r2SCAN on r2SCAN+rVV10 geometries gives a C atom (in a molecule with no bond to the surface; bonded to 2 H, N and C) of intact adsorbed HNEtMe on (101) face of alpha-cristobalite SiO2 carrying 4.9 hydroxyls per square nanometre as single silanols (surface coverage 0.61 nm⁻²) (remark: at best metastable, as a reacted form is lower) a C Bader charge (ground state) of 0.35 e, a C Bader charge (core-hole state, incl. hole charge) of -0.74 e and a ΔN_Bader of the adsorbate (core-hole state minus ground state, overestimates charge transfer) of 0.08.